Relaxed structures from a DFT study of Zr on W's site at the 1/2⟨111⟩ 71° mixed dislocation in W (Im-3m)

They can include metastable forms and reference structures, such as a clean host or a free molecule. Learned potentials proposed many of the starting structures, and made any amorphous part.

The defect in the dipole's cell (W608Zr), relaxed in PBEsol with the first 420 atoms held:
609
Lattice="37.532 0 -0.4553 1.2473 31.2353 0.4388 0 0 8.1959" pbc="T T T"
W 36.922 8.81 -0.157
W 33.022 10.916 -0.154
W 36.726 13.341 -0.213
W 33.29 2.059 -0.055
W 29.279 4.149 -0.1
W 21.42 4.219 -0.142
W 37.208 4.397 -0.07
W 25.363 6.362 -0.116
W 33.159 6.452 -0.11
W 17.566 6.561 -0.118
W 29.231 8.595 -0.12
W 21.526 8.669 -0.101
W 25.385 10.83 -0.106
W 17.797 11.057 -0.054
W 29.192 13.066 -0.135
W 21.614 13.177 -0.065
W 37.399 0.061 0.01
W 13.908 8.953 -0.039
W 6.756 9.249 0.12
W 10.371 11.446 0.058
W 6.653 13.708 0.131
W 2.994 11.273 0.212
W 3.523 6.744 0.343
W 3.838 2.419 0.469
W 7.911 0.322 0.568
W 7.907 4.784 0.565
W 15.943 0.062 0.672
W 11.978 2.424 0.666
W 35.546 11.012 0.735
W 35.432 15.554 0.689
W 24.043 4.155 0.781
W 31.907 4.207 0.823
W 16.131 4.413 0.751
W 27.957 6.356 0.797
W 20.171 6.474 0.792
W 35.771 6.537 0.798
W 12.288 6.76 0.789
W 24.091 8.611 0.802
W 31.803 8.641 0.783
W 16.423 8.842 0.838
W 27.934 10.818 0.79
W 20.313 10.959 0.836
W 24.13 13.098 0.822
W 31.718 13.124 0.751
W 35.968 2.169 0.872
W 12.826 11.303 0.92
W 16.62 13.393 0.892
W 16.709 17.959 0.935
W 9.076 9.259 1.008
W 9.16 13.718 0.997
W 12.926 15.843 0.955
W 9.161 18.182 1.005
W 5.337 20.39 1.029
W 12.977 20.359 0.983
W 1.452 22.523 1.033
W 9.16 22.655 1.008
W 13.052 24.835 1.013
W 5.264 24.85 1.003
W 1.271 26.945 0.972
W 9.16 27.111 1.008
W 5.193 29.272 0.968
W 13.122 29.267 1.047
W 5.451 11.428 1.072
W 1.678 13.475 1.123
W 5.385 15.907 1.051
W 1.591 18.018 1.079
W 1.912 8.925 1.174
W 2.36 4.516 1.311
W 6.277 6.861 1.318
W 2.561 0.18 1.399
W 6.558 2.53 1.437
W 37.383 29.07 1.386
W 10.575 0.283 1.526
W 37.806 20.226 1.523
W 37.581 24.701 1.46
W 14.682 2.297 1.61
W 10.719 4.663 1.593
W 34.229 13.221 1.635
W 37.92 15.684 1.569
W 26.66 4.128 1.707
W 18.784 4.309 1.671
W 34.549 4.293 1.742
W 22.768 6.404 1.702
W 30.556 6.389 1.712
W 14.949 6.658 1.708
W 26.66 8.584 1.707
W 18.968 8.748 1.732
W 34.368 8.715 1.682
W 30.483 10.849 1.685
W 22.843 10.88 1.731
W 26.659 13.057 1.709
W 11.452 9.096 1.848
W 15.3 11.17 1.795
W 19.111 13.28 1.779
W 15.421 15.735 1.838
W 7.911 11.514 1.931
W 11.654 13.638 1.864
W 7.902 15.95 1.929
W 11.69 18.141 1.892
W 15.507 20.279 1.878
W 7.886 20.421 1.924
W 4.017 22.598 1.932
W 11.729 22.629 1.912
W 7.863 24.883 1.917
W 3.912 27.032 1.891
W 11.777 27.084 1.933
W 7.839 29.327 1.903
W 4.376 9.074 2.019
W 4.16 13.613 1.998
W 4.102 18.114 1.963
W 15.78 29.173 1.978
W 0.517 11.131 2.072
W 0.861 6.637 2.158
W 35.952 31.177 2.249
W 5.245 0.282 2.342
W 1.129 2.289 2.257
W 5.096 4.655 2.27
W 9.261 2.533 2.429
W 13.256 0.18 2.469
W 17.369 2.176 2.541
W 9.531 6.867 2.54
W 36.726 13.341 2.519
W 32.94 15.429 2.542
W 36.627 17.897 2.471
W 29.279 4.149 2.632
W 21.42 4.219 2.59
W 13.451 4.529 2.555
W 25.363 6.362 2.616
W 33.159 6.452 2.622
W 17.566 6.561 2.614
W 29.231 8.595 2.612
W 21.526 8.669 2.631
W 36.922 8.81 2.575
W 25.385 10.83 2.626
W 33.022 10.916 2.578
W 29.192 13.066 2.597
W 37.399 0.061 2.742
W 33.29 2.059 2.677
W 37.208 4.397 2.662
W 13.908 8.953 2.693
W 17.797 11.057 2.678
W 21.614 13.177 2.667
W 14.137 13.515 2.74
W 17.91 15.619 2.723
W 10.371 11.446 2.79
W 10.42 15.925 2.807
W 14.206 18.062 2.78
W 6.628 18.173 2.849
W 10.435 20.409 2.82
W 6.588 22.644 2.835
W 14.294 22.57 2.815
W 2.66 24.786 2.824
W 10.456 24.877 2.831
W 6.541 27.09 2.815
W 2.529 29.18 2.769
W 10.478 29.326 2.844
W 6.756 9.249 2.852
W 2.994 11.273 2.944
W 6.653 13.708 2.863
W 2.88 15.809 2.904
W 2.798 20.323 2.869
W 14.401 27.02 2.856
W 3.523 6.744 3.075
W 3.838 2.419 3.201
W 7.911 0.322 3.3
W 7.907 4.784 3.297
W 15.943 0.062 3.404
W 11.978 2.424 3.398
W 35.432 15.554 3.421
W 24.043 4.155 3.513
W 16.131 4.413 3.483
W 27.957 6.356 3.529
W 20.171 6.474 3.524
W 35.771 6.537 3.53
W 12.288 6.76 3.521
W 24.091 8.611 3.534
W 31.803 8.641 3.515
W 27.934 10.818 3.522
W 35.546 11.012 3.467
W 31.718 13.124 3.483
W 35.968 2.169 3.604
W 31.907 4.207 3.555
W 16.423 8.842 3.57
W 20.313 10.959 3.568
W 24.13 13.098 3.554
W 16.62 13.393 3.624
W 9.076 9.259 3.741
W 12.826 11.303 3.652
W 9.16 13.718 3.729
W 12.926 15.843 3.687
W 16.709 17.959 3.667
W 9.161 18.182 3.737
W 12.977 20.359 3.715
W 9.16 22.655 3.74
W 13.052 24.835 3.745
W 5.264 24.85 3.735
W 1.271 26.945 3.704
W 9.16 27.111 3.74
W 5.193 29.272 3.7
W 5.451 11.428 3.804
W 5.385 15.907 3.783
W 1.591 18.018 3.811
W 5.337 20.39 3.761
W 1.452 22.523 3.765
W 13.122 29.267 3.779
W 1.912 8.925 3.906
W 1.678 13.475 3.855
W 2.36 4.516 4.043
W 6.277 6.861 4.05
W 2.561 0.18 4.131
W 37.383 29.07 4.118
W 6.558 2.53 4.169
W 37.581 24.701 4.192
W 10.576 0.283 4.258
W 14.682 2.297 4.342
W 10.719 4.663 4.325
W 37.92 15.684 4.301
W 37.806 20.226 4.255
W 26.66 4.128 4.439
W 18.784 4.309 4.403
W 22.768 6.404 4.434
W 30.556 6.389 4.444
W 14.949 6.658 4.44
W 26.66 8.584 4.439
W 34.368 8.715 4.414
W 30.483 10.849 4.417
W 26.659 13.057 4.441
W 34.229 13.221 4.367
W 34.549 4.293 4.474
W 18.968 8.748 4.464
W 22.843 10.88 4.463
W 15.3 11.17 4.526
W 19.111 13.28 4.511
W 11.452 9.096 4.58
W 11.655 13.638 4.596
W 15.421 15.735 4.57
W 11.69 18.141 4.624
W 15.507 20.279 4.61
W 11.729 22.629 4.644
W 7.863 24.883 4.649
W 3.912 27.032 4.623
W 7.839 29.327 4.635
W 7.911 11.514 4.663
W 4.16 13.613 4.73
W 7.902 15.95 4.661
W 4.102 18.114 4.695
W 7.886 20.421 4.656
W 4.017 22.598 4.664
W 11.777 27.084 4.665
W 15.78 29.173 4.71
W 4.376 9.074 4.751
W 0.517 11.131 4.804
W 0.861 6.637 4.89
W 1.129 2.289 4.989
W 5.096 4.655 5.002
W 35.952 31.177 4.981
W 5.245 0.282 5.074
W 13.256 0.18 5.201
W 9.261 2.533 5.161
W 36.627 17.897 5.203
W 17.369 2.176 5.273
W 21.42 4.219 5.322
W 13.451 4.529 5.287
W 25.363 6.362 5.348
W 17.566 6.561 5.346
W 9.53 6.866 5.272
W 29.231 8.595 5.344
W 36.922 8.81 5.307
W 33.022 10.916 5.31
W 29.192 13.066 5.329
W 36.726 13.341 5.251
W 32.94 15.429 5.274
W 33.29 2.059 5.409
W 29.279 4.149 5.364
W 37.207 4.397 5.394
W 33.159 6.452 5.354
W 21.526 8.669 5.363
W 13.908 8.953 5.425
W 25.385 10.83 5.358
W 17.797 11.057 5.41
W 21.614 13.177 5.399
W 37.399 0.061 5.474
W 10.371 11.446 5.522
W 14.137 13.515 5.472
W 17.91 15.619 5.455
W 10.42 15.925 5.539
W 14.206 18.062 5.511
W 14.294 22.57 5.547
W 6.541 27.09 5.547
W 2.529 29.18 5.501
W 6.756 9.249 5.584
W 6.653 13.708 5.595
W 2.88 15.809 5.636
W 6.628 18.173 5.581
W 2.798 20.323 5.601
W 10.435 20.409 5.552
W 6.588 22.644 5.567
W 2.66 24.786 5.556
W 10.456 24.877 5.563
W 14.401 27.02 5.588
W 10.478 29.326 5.576
W 2.994 11.273 5.676
W 3.523 6.744 5.807
W 3.838 2.419 5.933
W 7.911 0.322 6.032
W 7.907 4.784 6.029
W 15.943 0.062 6.136
W 11.978 2.424 6.13
W 24.043 4.155 6.245
W 16.131 4.413 6.215
W 31.803 8.641 6.246
W 35.546 11.012 6.199
W 31.718 13.124 6.215
W 35.432 15.554 6.153
W 35.968 2.169 6.336
W 31.907 4.207 6.287
W 27.957 6.356 6.261
W 20.171 6.474 6.256
W 35.771 6.537 6.262
W 12.288 6.76 6.253
W 24.091 8.611 6.266
W 16.423 8.842 6.302
W 27.934 10.818 6.254
W 20.313 10.959 6.3
W 24.13 13.098 6.286
W 12.826 11.303 6.384
W 16.62 13.393 6.356
W 12.926 15.843 6.419
W 16.709 17.959 6.399
W 12.977 20.359 6.447
W 1.271 26.945 6.436
W 5.193 29.272 6.432
W 9.076 9.26 6.472
W 5.451 11.428 6.536
W 9.16 13.718 6.46
W 5.385 15.907 6.515
W 1.591 18.018 6.543
W 9.161 18.182 6.469
W 5.337 20.39 6.493
W 1.452 22.523 6.497
W 9.16 22.655 6.472
W 13.052 24.835 6.477
W 5.264 24.85 6.467
W 9.16 27.111 6.472
W 13.122 29.267 6.511
W 1.912 8.925 6.638
W 1.678 13.475 6.587
W 2.36 4.516 6.775
W 6.277 6.861 6.782
W 2.561 0.18 6.863
W 6.558 2.53 6.901
W 37.581 24.701 6.924
W 37.383 29.07 6.85
W 10.575 0.283 6.99
W 37.92 15.684 7.033
W 37.806 20.226 6.987
W 14.682 2.297 7.074
W 18.784 4.309 7.135
W 10.719 4.663 7.057
W 34.368 8.715 7.146
W 30.483 10.849 7.149
W 34.229 13.221 7.099
W 26.66 4.128 7.171
W 34.549 4.293 7.206
W 22.768 6.404 7.166
W 30.556 6.389 7.176
W 14.949 6.658 7.172
W 26.66 8.584 7.171
W 18.968 8.748 7.196
W 22.843 10.88 7.195
W 26.659 13.057 7.173
W 19.111 13.28 7.243
W 11.452 9.096 7.312
W 15.3 11.17 7.259
W 11.654 13.638 7.328
W 15.421 15.735 7.302
W 15.507 20.279 7.342
W 7.911 11.514 7.395
W 7.902 15.95 7.393
W 4.102 18.114 7.427
W 11.69 18.141 7.356
W 7.886 20.421 7.388
W 4.017 22.598 7.396
W 11.729 22.629 7.376
W 7.863 24.883 7.381
W 3.912 27.032 7.355
W 11.777 27.084 7.397
W 15.78 29.173 7.442
W 7.839 29.327 7.367
W 4.376 9.074 7.483
W 0.517 11.131 7.536
W 4.16 13.613 7.462
W 0.861 6.637 7.622
W 1.129 2.289 7.721
W 5.096 4.655 7.734
W 35.952 31.177 7.713
W 5.245 0.282 7.806
W 13.256 0.18 7.933
W 9.261 2.532 7.893
W 36.627 17.897 7.935
W 17.369 2.176 8.005
W 13.451 4.529 8.019
W 9.531 6.866 8.004
W 32.94 15.429 8.006
W 14.137 13.515 8.204
W 17.91 15.619 8.187
W 14.206 18.062 8.244
W 2.529 29.18 8.234
W 10.42 15.925 8.271
W 6.628 18.173 8.313
W 2.798 20.323 8.333
W 10.435 20.409 8.284
W 6.588 22.644 8.299
W 14.294 22.57 8.279
W 2.66 24.786 8.288
W 10.456 24.877 8.295
W 14.401 27.02 8.32
W 6.541 27.09 8.279
W 10.478 29.326 8.308
W 2.88 15.809 8.368
W 25.342 1.914 -0.129
Zr 26.448 24.33 0.192
W 22.368 26.708 0.159
W 22.566 31.058 0.247
W 26.565 28.714 0.292
W 30.58 30.964 0.373
W 30.75 26.598 0.453
W 34.696 28.953 0.458
W 35.301 20.108 0.64
W 34.964 24.602 0.555
W 20.04 2.066 0.736
W 31.66 17.629 0.715
W 31.434 22.173 0.685
W 27.981 1.914 0.812
W 27.92 15.285 0.783
W 24.16 17.588 0.85
W 27.91 19.709 0.782
W 20.398 15.501 0.875
W 20.515 20.066 0.919
W 24.351 22.126 0.869
W 16.851 22.491 0.982
W 20.867 24.58 1.011
W 17.037 26.93 1.043
W 25.095 26.6 1.14
W 21.139 28.942 1.103
W 25.246 30.956 1.189
W 29.281 28.728 1.291
W 33.263 31.064 1.317
W 29.584 24.396 1.409
W 33.471 26.727 1.406
W 33.905 22.315 1.536
W 34.141 17.765 1.59
W 30.364 19.821 1.638
W 22.699 1.972 1.667
W 30.628 1.97 1.747
W 30.437 15.331 1.662
W 26.66 17.509 1.716
W 26.708 21.908 1.724
W 22.891 15.39 1.758
W 19.198 17.844 1.822
W 22.988 19.928 1.794
W 19.394 22.396 1.877
W 23.534 24.478 1.925
W 15.65 24.766 1.923
W 19.688 26.826 1.963
W 23.845 28.81 2.046
W 19.877 31.177 2.042
W 27.944 26.478 2.17
W 27.913 30.921 2.15
W 36.148 26.842 2.33
W 31.993 28.83 2.251
W 36.429 22.428 2.415
W 32.31 24.498 2.372
W 32.822 19.97 2.499
W 25.341 1.914 2.604
W 25.4 15.308 2.639
W 29.169 17.527 2.579
W 29.044 22.01 2.584
W 21.678 17.718 2.705
W 25.44 19.765 2.658
W 18.021 20.182 2.769
W 21.904 22.283 2.757
W 18.252 24.678 2.832
W 22.366 26.708 2.893
W 18.452 29.063 2.905
W 26.304 24.375 2.975
W 26.57 28.713 3.025
W 22.564 31.06 2.978
W 30.581 30.965 3.107
W 30.747 26.599 3.188
W 34.696 28.953 3.19
W 34.963 24.602 3.287
W 31.661 17.63 3.446
W 35.301 20.108 3.372
W 31.432 22.172 3.418
W 27.981 1.916 3.544
W 20.041 2.065 3.468
W 27.92 15.284 3.515
W 27.911 19.71 3.515
W 20.398 15.501 3.607
W 24.16 17.587 3.58
W 24.355 22.135 3.604
W 20.515 20.066 3.65
W 16.851 22.491 3.714
W 20.869 24.581 3.741
W 17.036 26.931 3.775
W 21.138 28.944 3.834
W 25.101 26.587 3.86
W 25.245 30.957 3.921
W 29.273 28.719 4.02
W 33.265 31.065 4.048
W 29.569 24.39 4.138
W 33.47 26.727 4.136
W 34.141 17.765 4.322
W 33.905 22.315 4.268
W 22.699 1.972 4.4
W 30.437 15.331 4.394
W 26.661 17.509 4.448
W 30.365 19.818 4.37
W 26.732 21.935 4.433
W 30.629 1.97 4.48
W 22.891 15.39 4.49
W 22.987 19.928 4.524
W 19.198 17.844 4.554
W 19.394 22.396 4.609
W 23.523 24.478 4.657
W 15.649 24.766 4.655
W 19.689 26.826 4.696
W 23.844 28.814 4.78
W 19.877 31.178 4.775
W 27.931 26.463 4.887
W 27.914 30.92 4.883
W 31.992 28.832 4.983
W 36.43 22.427 5.147
W 32.311 24.497 5.102
W 36.148 26.842 5.062
W 32.823 19.969 5.231
W 25.342 1.913 5.335
W 29.169 17.524 5.311
W 29.053 22.006 5.323
W 25.399 15.308 5.371
W 21.678 17.718 5.437
W 25.435 19.764 5.38
W 18.022 20.182 5.5
W 21.909 22.281 5.486
W 26.298 24.341 5.582
W 18.252 24.678 5.564
W 22.368 26.714 5.62
W 18.452 29.063 5.637
W 22.565 31.059 5.71
W 26.56 28.713 5.751
W 30.583 30.969 5.837
W 30.752 26.597 5.91
W 34.696 28.953 5.922
W 34.965 24.601 6.019
W 35.302 20.108 6.105
W 20.041 2.065 6.2
W 27.92 15.284 6.247
W 31.661 17.629 6.179
W 27.908 19.711 6.244
W 31.437 22.171 6.153
W 27.981 1.916 6.277
W 20.398 15.502 6.34
W 24.16 17.587 6.312
W 24.362 22.14 6.337
W 20.515 20.066 6.383
W 16.851 22.491 6.446
W 20.873 24.581 6.473
W 17.036 26.931 6.508
W 25.107 26.564 6.588
W 21.139 28.943 6.567
W 25.246 30.957 6.653
W 29.276 28.718 6.751
W 33.264 31.064 6.781
W 29.577 24.396 6.868
W 33.47 26.727 6.869
W 33.907 22.314 7
W 22.698 1.971 7.132
W 30.437 15.33 7.126
W 34.141 17.765 7.054
W 30.364 19.817 7.103
W 26.734 21.886 7.143
W 30.629 1.971 7.212
W 22.891 15.39 7.222
W 26.659 17.509 7.179
W 19.198 17.844 7.285
W 22.987 19.926 7.255
W 19.394 22.396 7.34
W 23.509 24.473 7.384
W 15.649 24.766 7.387
W 19.69 26.826 7.428
W 23.843 28.815 7.509
W 19.877 31.177 7.507
W 27.985 26.533 7.601
W 27.912 30.921 7.614
W 31.993 28.83 7.713
W 32.315 24.498 7.835
W 36.148 26.842 7.794
W 36.43 22.427 7.879
W 29.168 17.527 8.043
W 32.822 19.97 7.964
W 25.399 15.308 8.103
W 25.436 19.761 8.118
W 29.041 22.01 8.055
W 21.679 17.719 8.169
W 18.021 20.182 8.232
W 21.903 22.279 8.219
W 18.254 24.678 8.295
W 18.452 29.063 8.369
